[HSE06 hybrid DFT] ZrTi2Pt2NiGe3 in Cm: mean distance from Ti to its 10 nearest neighbours = 2.780 Å, mean distance from Zr to its 10 nearest neighbours = 2.834 Å
[r2SCAN meta-GGA] ZrTiCuAu3 in Imm2: mean distance from Ti to its 10 nearest neighbours = 2.834 Å